ilmenite-type ZnGeO$_3$ (#148) by optB86b-vdW -> cell volume per atom 10 Å^3/atom
double perovskite LiLa$_2$NbO$_6$ by r2SCAN+U -> cell volume per atom 13 Å^3/atom